CHF<sub>3</sub> adsorbate on hydroxylated monoclinic HfO<sub>2</sub>(-111) with surface densities of 2.3 nm⁻² terminal OH, 2.3 nm⁻² bridging OH and 2.3 nm⁻² H<sub>2</sub>O, 0.76 intact molecules per nm² | RPBE-D3//r2SCAN+rVV10 (remark: not checked against measurements) | adsorption energy (negative if bound) -0.33 eV
clean (110)-oriented IrO<sub>2</sub> surface, surface Ir atom (bonded to 5 O; 1.3 Å below the surface's top heavy atom; one of 6 alike) | r2SCAN ΔSCF on r2SCAN+rVV10 geometries (remark: its lab check passed, but had no case like this; the thin slab distorts; its calibration, in a metal, may not carry over) | core-level Ir 4f7/2 binding energy (from the Fermi level, calibrated to one measured line) 61.34 eV